First-principles data

| Formula | Symmetry | System | Theory | Remark | Isotropic ²⁹Si hyperfine parameter A_iso [MHz] | Axial component b of the ²⁹Si hyperfine tensor (A∥ = a + 2b) [MHz] |
|---|---|---|---|---|---|---|
| beta-Si3N4 | P63/m | Si on N's site next to a vacancy of N, charge +1, spin 1/2, on the N site with 3 Si at a mean 1.73 Å and the N site with 3 Si at a mean 1.74 Å, about C1 symmetry, nucleus: Si with 3 N at 1.73 to 1.74 Å, 3.02 Å from the atom with the most spin | DD-PBE0 on HSE06 geometries | the isotropic part lacks core polarization | -303 | -24.4 |
| α-quartz SiO2 | P3221 | C on Si's site next to interstitial H, charge 0, spin 1/2, about C1 symmetry, nucleus: Si with 4 O at 1.60 to 1.65 Å, 2.67 Å from the atom with the most spin | HSE | this charge is never the stable one; the isotropic part lacks core polarization | -15.1 | -1.89 |
| 4H-SiC | P63mc | P on Si's site next to interstitial O, 4H polytype, charge 0, spin 1/2, on the hexagonal site of Si, about Cs symmetry, nucleus: Si with 4 C at 1.88 to 1.90 Å, 2.71 Å from the atom with the most spin, mean of 2 alike | HSE | this charge is never the stable one; the isotropic part lacks core polarization | -30.2 | -0.80 |
| Si-I | - | Sc_i, charge +1, spin 1, about C3v symmetry, nucleus: Si with 4 Si at 2.32 to 2.35 Å, 4.83 Å from the atom with the most spin, mean of 3 alike | PBEsol on HSE06 geometries | the ground state is unsure; the isotropic part lacks core polarization | -7.84 | 0.04 |
| sinoite (Si2N2O) | - | Va_Si, charge -1, spin 1/2, about C1 symmetry, nucleus: Si with 1 O at 1.63 Å and 3 N at 1.71 to 1.74 Å, 1.71 Å from the atom with the most spin, the higher in isotropic coupling's size of 2 such | r2SCAN on HSE06 geometries | this charge is never the stable one; the isotropic part lacks core polarization | 32.4 | -0.75 |
| zinc-blende SiGe | F-43m | vacancy of Si, an ordered alloy, charge -3, spin 1/2, about C2v symmetry, nucleus: Si with 4 Ge at 2.40 to 2.43 Å, 2.43 Å from the atom with the most spin, mean of 4 alike | PBEsol on HSE06 geometries | the isotropic part lacks core polarization | -5.50 | -1.46 |
| zircon-type HfSiO4 | - | Si_Hf, charge +1, spin 1/2, about C1 symmetry, nucleus: Si with 5 O at 1.74 to 1.87 Å and 1 Si at 2.54 Å, part of the defect, 3.05 Å from the atom with the most spin | DD-PBE0 on HSE06 geometries | a lower, rearranged state exists; the isotropic part lacks core polarization | 0.71 | -0.41 |